Simulation summary

Crystal	System	Theory	Remark	Distance between the film's outermost cation plane and the first electrode plane [angstrom]	Vertical buckling in the electrode's terminating layer at the interface [angstrom]	Q_Bader/A of the electrode's nearer half [e/nm²]	avg. Bader charge, outermost film O [e]	Maximum protrusion of film oxygen beyond the film's outermost cations [angstrom]
(001)-oriented polar orthorhombic Hf₀.₅Zr₀.₅O₂ (space group Pca2_1) between short-circuited tantalum-terminated TaN(111) electrodes	10 cation planes thick, ordered alloy, rock-salt TaN strained to fit the film, abrupt single-domain model, polarization counted from cubic fluorite, at the interface that the polarization points away from	r²SCAN+rVV10	not checked against measurements; an electrode reconstructed	2.83	0.09	5.07	-1.36	1.57
ferroelectric t-BaTiO₃(001) (space group P4mm) between O-terminated RuO₂(110) electrodes in short circuit	11 cation planes thick, ending in TiO2, rutile RuO2 strained to fit the film, abrupt single-domain model, polarity named as it started, at the interface that the polarization points toward	r²SCAN+rVV10	not checked against measurements; the film didn't stay uniform, so its phase and any polarization are only the starting ones	1.63	0.06	-1.01	-1.13	0.73
short-circuited W(110)/Hf₀.₅Zr₀.₅O₂(001)/W(110) capacitor with a polar Pca2_1 film	8 cation planes thick, ordered alloy, bcc W strained to fit the film, abrupt single-domain model, polarization counted from cubic fluorite, with Ti in place of the metal of the electrode's first plane at its top interface, polarized toward the top interface, at the interface that the polarization points away from	r²SCAN+rVV10	not checked against measurements	2.75	0.23	2.87	-1.26	1.44
shorted capacitor of tetragonal (P4mm) BaTiO₃ (001) on SrO-ended SrRuO₃(001) and under Pt(001)	17 cation planes thick, ending in TiO2, cubic perovskite SrRuO3 and fcc Pt strained to fit the film, abrupt single-domain model, polarized away from the top interface, reached by spontaneous reversal from the opposite polarity, at the interface that the polarization points toward	r²SCAN+rVV10	not checked against measurements	1.88	0.12	0.63	-1.32	-0.09